DFT results

Within GGA-PBEsol, AlN, layered hexagonal, buckling suppressed by constraint, cation-site dopants Sr (8.33%) and Sn (8.33%) (stress-free, one quasi-random Al40Sr4Sn4N48 cell) (remark: not checked against measurements) is found to have a total energy relative to the wurtzite structure of 263.1 meV per formula unit.